First-principles data

With DFT (PBEsol), we obtain for the band of the twist of CH2 bonded to C and N (the higher in wavenumber of 2 such; 2 modes per cell) at the reacting site after the step O-H* + Hf(NEtMe)4 → O-Hf(NEtMe)3* + HNEtMe on silicon (100)-(2×1) surface with one OH group and one hydrogen atom per dimer and the groups lined up on one side of the row (1.2 nm² cell) (remark: not checked against measurements; the product may have lower forms; rough, from few k-points) an integrated IR absorption intensity per cell, summed over both in-plane polarisations of 25 km/mol.
Calculations on the band of the bend of OH bonded to Si (mixed with the motion of the slab's own bonds; Si-O stretch of OH bonded to Si; 8 modes per cell) on α-cristobalite SiO2(101) surface with 4.9 single silanol groups per nm² (1.6 nm² cell) with HSE06-D3(BJ) (remark: not checked against measurements) yield an absolute IR intensity A per cell (E-field perpendicular to the surface) of 790 km/mol.
Calculations on the band of the wag of NH2 bonded to Mo (mixed with the Mo-N stretch of NH2 bonded to Mo; one mode per cell) at the reacting site after the step N-MoCl4* + NH3 → N-MoCl3(NH2)* + HCl (earlier: MoCl5 binds at N-H and loses Cl as HCl; one surface proton had also moved) on (0001)-oriented β-Si3N4 with 6.0 NH2 and 6.0 NH surface species per nm² (1.5 nm² cell) with rev-vdW-DF2 (remark: not checked against measurements; the product may have lower forms; less sure, as it couples to atoms that were held) yield an absolute IR intensity A per cell (E-field perpendicular to the surface) of 10 km/mol.